compound, case, functional, remark, ¹⁷O quadrupolar coupling constant C_Q [MHz]
a-InGaZnO₄ (cooling rate 270 K/ps), "O atom (bonded to 1 In and 3 Zn; 3.07 Å from the defect) at an O vacancy holding two H (charge +2; as one H on metal and a hydroxyl; the missing O was bonded to 2 In and 1 Ga; nearest metals Ga at 1.8 Å, In at 2.4 Å, Zn at 2.9 Å, In at 3.0 Å and In at 3.7 Å)", HSE06 on r²SCAN geometries, such values missed their lab check; a learned potential made the glass, 3.03